Calculated properties

At the GGA-PBEsol level, an Al substitutional on Zn (Al_Zn) in tetragonal MnNi3Zn2 (space group P4/mmm) (substitution level 1/8) shows a near-Fermi-level density of states (DOS, window half-width ≈ 0.4 eV) of 0.560 states/eV per atom, an electron spin polarization in an energy window around EF of -4.07 %, a net μ_spin per cell of 16.9 μ_B and a max. atomic spin moment ms of 3.315 μ_B. At the r²SCAN level, the neutral Pd vacancy (V_Pd) in tetragonal Ca4PdAg (space group P4/mmm) (24-atom simulation cell) shows a near-Fermi-level density of states (DOS, window half-width ≈ 0.4 eV) of 0.624 states/eV per atom.